First-principles data

cubic BaPtP in P213, No. 198
functional: r2SCAN
absorption cross section per unit volume of a small sphere in water from 400 to 700 nm: 14 μm²/μm³
absorption cross section per unit volume of a small sphere in water from 700 to 1350 nm: 7.9 μm²/μm³

Sr6Sn2Ge in P-62m
functional: r2SCAN
absorption cross section per unit volume of a small sphere in water from 400 to 700 nm: 19 μm²/μm³
absorption cross section per unit volume of a small sphere in water from 700 to 1350 nm: 2.2 μm²/μm³

orthorhombic Pd3Sn2 in Ibam, No. 72
functional: r2SCAN
absorption cross section per unit volume of a small sphere in water from 400 to 700 nm: 18 μm²/μm³
absorption cross section per unit volume of a small sphere in water from 700 to 1350 nm: 4.2 μm²/μm³

MgZr2Rh2 in P4/mbm
functional: r2SCAN
absorption cross section per unit volume of a small sphere in water from 400 to 700 nm: 14 μm²/μm³
absorption cross section per unit volume of a small sphere in water from 700 to 1350 nm: 6.9 μm²/μm³

L12 ScGa3
functional: r2SCAN
absorption cross section per unit volume of a small sphere in water from 400 to 700 nm: 9.3 μm²/μm³
absorption cross section per unit volume of a small sphere in water from 700 to 1350 nm: 3.9 μm²/μm³

hexagonal HfRhGe in P-62m, No. 189
functional: r2SCAN
absorption cross section per unit volume of a small sphere in water from 400 to 700 nm: 11 μm²/μm³
absorption cross section per unit volume of a small sphere in water from 700 to 1350 nm: 4.5 μm²/μm³

tetragonal PtCuAu6 in P4/mmm, No. 123
functional: r2SCAN
absorption cross section per unit volume of a small sphere in water from 400 to 700 nm: 24 μm²/μm³
absorption cross section per unit volume of a small sphere in water from 700 to 1350 nm: 3.8 μm²/μm³

trigonal Mn2ScO6 in P-31m, No. 162
functional: r2SCAN+U
absorption cross section per unit volume of a small sphere in water from 400 to 700 nm: 3.4 μm²/μm³
absorption cross section per unit volume of a small sphere in water from 700 to 1350 nm: 7.0 μm²/μm³